{"compound": "unsupported (-111) nanosheet comprising 6 cationic layers of m-ZrO2 (P21/c)", "system": "bare, defects per 44 Å²: 1 Zn on Zr and 1 V_O, dopant position: cation layer 2 (surface = 1)", "method": "r2SCAN+rVV10", "remark": "this method missed its lab check", "segregation energy from the film's middle (negative if favorable) [eV per Zn]": -0.638}